Calculated properties

Crystal, Symmetry, Case, Functional, Remark, Result
GaAlAs2, Cm, -1% biaxial strain in the (001) plane, PET-OMat-S (machine-learned potential), -, energy difference ΔE with respect to the unstrained lattice 1.792 meV atom⁻¹; average in-plane stress (tensile positive) -1.245 GPa
Ba2LaAg3O6, #123, (110) in-plane biaxial strain of +3%, SevenNet-0 (machine-learned potential), -, energy difference ΔE with respect to the unstrained lattice 10.36 meV atom⁻¹; average in-plane stress (tensile positive) 2.971 GPa
In2GaAlO6, #187, uniaxial [0001] strain of -1.6%, LDA, -, calculated direct band gap 1.878 eV
Bi2TeSe, #156, uniaxial [11-20] strain of +0.5%, r2SCAN0, "doubtful: the step to a band edge, which was taken from another method's bands, may not hold here", calculated direct band gap 0.838 eV
La3ReO8, #63, -, PBE, -, formation energy from the elements -2.8 eV atom⁻¹
InAlSb2, #156, uniaxial [11-20] strain of +1.5%, PET-MAD-S 1.6 (machine-learned potential), -, energy difference ΔE with respect to the unstrained lattice 1.427 meV atom⁻¹; uniaxial tensile stress (negative in compression) 0.966 GPa
WMoSe4, #59, uniaxial [001] strain of -3%, PBE+D3(BJ), -, maximum first-shell bond length around tungsten 2.533 Å; mean ε_trans 0.549 %
NbTe2, -, "sheet, on the lattice of MoTe2", r2SCAN, -, E_vac − E_F 5.0 eV